First-principles data

| compound | space group | method | remark | lowest optical phonon frequency at Γ (imaginary shown as negative) [1/cm] |
|---|---|---|---|---|
| Pt3Ta2 | Cmcm | PET-MAD-S 1.6 (machine-learned potential) | - | 70.46 |
| Ni2PdPtCr2 | P4/mmm | PBEsol | not the ground state; doubtful | 82.98 |